DFT results

PBEsol predicts that Hf2NbC3 in P-3m1 has an electrical resistivity at 300 K of 22 micro-ohm cm.
PBEsol predicts that Ba2GaAl in #160 (remark: doubtful) has an electrical resistivity at 300 K of 79 micro-ohm cm.